DFT results

r2SCAN+rVV10 gives AlSi₂P (R3m) an atomic volume of 20.4 Å³ per atom.